Simulation summary

We ran r2SCAN+rVV10 on Cr(CO)6 adsorbed on bare Ru(0001) (coverage 0.99 per nm², intact) (remark: at best metastable, as a reacted form is lower in r2SCAN+rVV10) and found that its distortion energy of the surface on adsorption is 0.76 eV, its E(adsorbate in adsorbed geometry) − E(relaxed free adsorbate) is 3.62 eV, its interaction energy of the strained adsorbate and surface in the distortion/interaction analysis is -7.86 eV and its E_ads,nl (nonlocal dispersion part of the adsorption energy) is -1.01 eV.

We ran HSE06 on r2SCAN+rVV10 geometries on GaN in the flat-layer P6_3/mmc-type hexagonal structure (planarity imposed), with Zn on 4.17% and Hf on 4.17% of cation sites (stress-free, one quasi-random Ga44Zn2Hf2N48 cell) (remark: this method missed its lab check) and found that its theoretical bandgap (counting any defect levels) is 2.6 eV.